The V_Sr⁰ defect in Ag₂Al₇CaSr₂ (space group C2/m) (36 atoms per supercell) was studied in r²SCAN, where its density of states N(E) averaged over approximately E_F ± 0.4 eV equals 0.396 states/eV per atom.

TiNb5Ta2C6 (space group Amm2) was studied in r²SCAN, where its average distance from Nb to its 5 nearest neighbors equals 2.203 Å.

Within mBEEF, a neutral H interstitial in PdAu14In (space group Amm2) (32-atom cell, from the pure elements) (remark: doubtful: it includes the strain energy of another functional's geometry) is found to have a defect formation enthalpy ΔH_f of 0.60 eV.

Within PBEsol, Co3Al2Si (space group P4/mmm) is found to have a volume per atom of 11.0 A^3/atom.